DFT results

Hg3Cd3SeTe5 (P3m1) was studied in PET-OMat-S (machine-learned potential), where its ΔEf equals -0.32 eV/atom.